Calculated properties

Experimentally, CaS (oldhamite, Fm-3m) has a bulk modulus of 56.7 GPa (XRD under pressure). We ran PET-OMAD-S (machine-learned potential) on rock-salt calcium sulfide (under 3 GPa pressure) and found that its B$_0$ is 70 GPa.

When NiRu$_3$ [P$\bar{6}$m2] is calculated with LDA, the electronic DOS in a window of about ±0.2 eV centered on the Fermi energy is 0.929 states/eV per atom and the mean Fermi speed is 4.167 10⁵ m/s.

When InNaSe$_2$ [R$\bar{3}$m] ((0001) biaxial strain, ε = +3.6%) is calculated with r²SCAN, the calculated electronic band gap is 1.5 eV.

We ran spline MEAM (force field) on molybdenum (under uniaxial strain of +3% in the [111] direction, other dimensions fixed) and found that its energy difference ΔE with respect to the unstrained lattice is 15.68 meV per atom and its applied uniaxial stress (σ > 0 for tension) is 10.41 GPa.